First-principles data

| compound | space group | method | V 3d PDOS at E<sub>F</sub> (states/eV/V atom) | Pd 4d PDOS at E<sub>F</sub> (states/eV/Pd atom) |
|---|---|---|---|---|
| tetragonal Mg<sub>4</sub>VPd<sub>15</sub> | P4/mmm | r²SCAN | 1.41 | 0.92 |